First-principles data

PdSe₂I (Pmma) by optB86b-vdW (remark: the crystal is unstable) -> iodine loss energy referenced to the elemental solid -0.103 eV per I atom